| Crystal | Symmetry | Functional | Result |
|---|---|---|---|
| ErIrSn | P$\bar{6}$2m, #189 | DFT-r2SCAN | volume 20.6 Å³/atom |
| TiNb4Sn | Cmmm | DFT-r2SCAN | shear modulus 56.3 GPa; Young's modulus 151 GPa; Poisson ratio 0.34; density 8.11 g/cm³; hydrostatic bulk modulus 156 GPa; universal anisotropy index 0.29 |
| Pa$_{2}$CHTe$_{2}$ | Ibam, #72 | DFT-r2SCAN | volume 20.8 Å³/atom |
| RbCoUS$_{3}$ | Cmcm, #63 | DFT-r2SCAN | volume 25.1 Å³/atom |
| Ca$_{3}$Hf$_{2}$ZrN$_{6}$ | C2/m, #12 | GW (G0W0@r2SCAN) | calculated least direct gap 2.37 eV; quasiparticle weight at valence top 0.76; quasiparticle weight at conduction bottom 0.80; calculated band gap with spin-orbit coupling 1.54 eV; calculated least direct gap with spin-orbit coupling 2.30 eV |
| TaRuRhIr | Pmmm, #47 | DFT-r2SCAN | colour CIELAB (L*) 81; colour CIELAB (a*) -1; colour CIELAB (b*) -4; colour CIELAB (C*) 4 |
| CuMgMn3O8 | Cm | DFT-HSE06 | calculated least direct gap 2.65 eV |
| Sc3MgAl | Cmcm | DFT-r2SCAN | plasma frequency 2.32 eV; rms Fermi velocity 2.52 ×10⁵ m/s; resistivity times mean free path 24.9 ×10⁻¹⁶ Ω m²; lowest plasma frequency 2.20 eV; highest plasma frequency 2.48 eV; resistivity times mean free path along best axis 23.7 ×10⁻¹⁶ Ω m² |